RPBE on r²SCAN+rVV10 geometries predicts that a ferroelectric o-phase (Pca21) Hf₀.₅Zr₀.₅O₂ (001) layer between two grounded Ti-terminated TiN (111) contacts (8 cation layers, ordered alloy, rock-salt TiN pseudomorphic to the film, abrupt, single domain, P = 0 for cubic fluorite, electrode metal of the first plane at the top interface substituted by Mo, P pointing away from the top interface) (remark: not checked against measurements; the film became distorted at an interface; the reference film became distorted at an interface) has a shift in the top-interface electron SBH from the unmodified interface's of 0.39 eV.